Computed values

According to r²SCAN, MgRh2CuB (magnesium rhodium copper boride) in P4/mmm, no. 123 has a volume per atom of 13.0 Å³ per atom.